crystal & space group & theory & formation energy from the elements [eV atom⁻¹] \\
\hline
cubic K$_2$LaO$_6$Ru & Fm-3m & r2SCAN meta-GGA & -1.9 \\
Ti$_3$P & I$\bar{4}$, #82 & SevenNet-l3i5 (machine-learned potential) & -0.9 \\